Calculated properties

We ran rev-vdW-DF2 on Ir(acac)(CO)$_2$* → Ir(CH$_3$C(O)CC(CH$_3$)O)(CO)$_2$* + H* on Ir(211) with 7.7 preadsorbed O atoms per nm² (1.82 nm² cell, acac: acetylacetonate) (remark: this method missed its lab check on clean surfaces' barriers) and found that its transition-state level on the energy profile, with the gas-phase reactant as zero is -0.16 eV and its transition-state energy relative to that on the clean surface, both referenced to the gas phase is 3.15 eV.
We ran r²SCAN ΔSCF on a Zn atom (with a share of the trapped electrons; neighbours O at 1.98, 2.04 and 2.07 Å; nearest metal Zn at 2.60 Å; 1.57 Å from the defect) at an O vacancy (charge 0; the missing O was bonded to 4 Zn; nearest metals Zn at 1.6 Å, Zn at 1.9 Å, Zn at 1.9 Å, Zn at 3.0 Å and In at 3.6 Å) in amorphous In-Ga-Zn oxide (In:Ga:Zn = 1:1:4) (remark: not checked against measurements; a learned potential made the glass) and found that its zinc 2p core-level binding energy minus its mean value in the film without defects is -0.10 eV.
We ran r²SCAN on HSE06 geometries on Ba$_\text{Hf}$-V$_\text{O}$ in monoclinic hafnium dioxide (charge -1, spin 1/2, on the O site with 3 Hf at a mean 2.08 Å, about C1 symmetry, nucleus: Hf with 7 O at 2.03 to 2.26 Å, 3.5 Å from the atom with the most spin) and found that its net spin within the atom's Voronoi cell is 0.008 electrons.
When the dissociation of adsorbed AlH(CH$_3$)$_2$ into adsorbed AlH(CH$_3$) and CH$_3$ on mixed Al/Rh-terminated RhAl(110) precovered with 15.8 aluminum atoms per nm² (cell cross-section 1.01 nm^2) is calculated with optB88-vdW//rev-vdW-DF2 (remark: the same calculation in rev-vdW-DF2 missed its lab check on clean surfaces' barriers; the surface itself rearranges), the E$_a$ from the adsorbed reactant is 0.01 eV and the transition-state level on the energy profile, with the gas-phase reactant as zero is -1.54 eV.
We ran rev-vdW-DF2 on the Si/Ti-terminated (131) surface of C54-type TiSi$_2$ containing one Br-on-Ti point defect 4.6 Å deep (a < b < c setting, Br relaxes off-site) (remark: this method missed its lab check on pure metals; a host atom moved far off its site; metastable, as a structure with a displaced host atom lies lower) and found that its E$_{sub}$ (Br from HBr(g) − ½H$_2$(g), Ti to Ti(s)) is 5.28 eV.
We ran r²SCAN on HSE06 geometries on B$_\text{Ge}$-S$_\text{Ge}$ in diamond-cubic germanium (Fd$\bar{3}$m) (at the measured lattice, charge 0, spin 1/2, about Cs symmetry, nucleus: Ge with 4 Ge at 2.42 to 2.44 Å, 2.42 Å from the atom with the most spin) (remark: rough, as it's sensitive to the k-mesh; the isotropic part lacks core polarization) and found that its ⁷³Ge isotropic HF parameter a is -5.68 MHz and its ⁷³Ge anisotropic hf coupling A$_{aniso}$ (A∥ = A$_{iso}$ + 2A_aniso) is -1.85 MHz.
We ran r²SCAN+rVV10 on polar orthorhombic (Pca21) ZrO2 with V on 6.25% of the cation sites and N on 3.12% of the anion sites (stress-free, one quasi-random Zr30V2O62N2 cell, uniform polarization reversal with the polar and spacer layers swapping roles) and found that its volume per cation site (TS) is 33.95 Å3 and its calculated energy band gap (at the transition state) is 2.74 eV.
We ran RPBE//r²SCAN+rVV10 on the ligand transfer O* + Hacnac → O-H* + acnac* (acnac = 4-iminopent-2-en-2-olate), which hands acnac to a top Al atom (originally bonded to 3 O) on clean (0001) facet of α-Al$_2$O$_3$ (1.37 nm^2 surface supercell) (remark: not checked against measurements) and found that its activation barrier relative to the adsorbed state is 0.65 eV, its saddle-point energy relative to the separated reactants is -0.51 eV and its E$_a$,rev is 0.99 eV.
We ran r²SCAN+rVV10 on wurtzite GaN with As on 4.17% of the anion sites (stress-free, Ga48N46As2 cell, uniform polarization reversal through the layered hexagonal structure) (remark: not checked against measurements) and found that its ferroelectric switching barrier is 515.8 meV per formula unit, its ΔE between final and initial polarization states, E$_{final}$ − E$_{initial}$, with dopants kept on their original sites is 0.0 meV per formula unit and its c-axis spontaneous polarization, half the polarization change on switching is 130.8 μC/cm2.
When a Zn atom (bonded to 4 O; 2.86 Å from the defect) at an O vacancy holding one H (charge +1; as H on metal; the missing O was bonded to 1 In, 2 Ga and 1 Zn; nearest metals Ga at 1.8 Å, In at 2.3 Å, Ga at 2.8 Å, Zn at 2.9 Å and Zn at 3.2 Å) in amorphous multicomponent oxide with In, Ga and Zn cations in a mole ratio of 1:4:1 is calculated with DFT (r2SCAN) (remark: not checked against measurements; a learned potential made the glass; without the cell's charged background, about 0.2 eV higher per unit of positive charge; with the core hole its sign may differ), the initial-state Zn 1s binding energy relative to the average for zinc in the defect-free film is 0.53 eV and the initial-state Zn 1s core-level binding energy shift relative to the same atom in the defect-free structure is 0.91 eV.
When Ga diffusion by exchange with a vacancy in AuAl$_2$ (purple gold) (Fm$\bar{3}$m) (substitutional on the Al site, paired with an Al vacancy, chemical potentials limited by the elemental phases or spontaneous vacancy formation, competing compounds neglected) is calculated with optB86b-vdW on r²SCAN geometries (remark: the same calculation in r2SCAN missed its lab check; diffusion in real samples may be far faster), the E$_a$ for diffusion, equilibrium c$_v$, Au-rich is 1.91 eV and the E$_a$ for diffusion, equilibrium c$_v$, Al-rich is 2.57 eV.
We ran hybrid DFT (HSE06) on Pb$_\text{Zn}$ in zincblende zinc(II) selenide (F$\bar{4}$3m) (lowest-energy configuration for each charge state) (remark: not checked against measurements) and found that its one third of the trace of the isotropic elastic dipole tensor, Tr(P)/3, in the +2 charge state with the Fermi energy at the valence-band edge (positive if the defect expands the lattice) is 9.6 eV.